First-principles data

compound	symmetry	case	measured	theory	remark	result
MgLaRhSi2(1 0 0) slab	I-4m2, no. 119	6.2 Å thick layer	-	HISS	-	density of states within about 0.2 eV of the Fermi level 0.403 states/eV per atom
CaMgSb(1 0 0) slab	I4/mmm, no. 139	8.8 Å thick layer	-	r2SCAN	-	electron affinity 3.64 eV
Pt2Au19Cu14	R-3, no. 148	two widely spaced dopants	-	PBEsol	doubtful	interaction energy of the pair (negative for attraction) 0.033 eV
Ir3Co5Ni2	P3m1, no. 156	Au replacing Ir (next to 9 Ir and 3 Ni), dopant: Au, 16.7%	-	r2SCAN	-	density of states within about 0.4 eV of the Fermi level 0.931 states/eV per atom; spin polarisation near the Fermi level -44.48 %; net spin moment of the cell 23.04 μB; largest spin moment on one atom 2.084 μB
ZrSc2Sn	P4/mmm, no. 123	-	-	r2SCAN	-	transverse speed of sound in a polycrystal 2.633 km/s; elastic Debye temperature 309.9 K
TiNiGe2	P4/nmm	(100) surface, 7.4 Å film	-	PBEsol	-	density of states within about 0.2 eV of the Fermi level 0.830 states/eV per atom
chalcopyrite ZnSnN2(1 1 0) slab	-	10.0 Å thick layer	-	PBEsol	-	surface energy 1.61 J/m2
ZrS2	C2/m	neutral Zr vacancy (site 1 of 2), 36-atom cell	undoped ZrS2 (P-3m1): band gap 1.82 eV	LDA	-	calculated widest gap near the Fermi level 1.119 eV; calculated gap between filled and empty levels 1.119 eV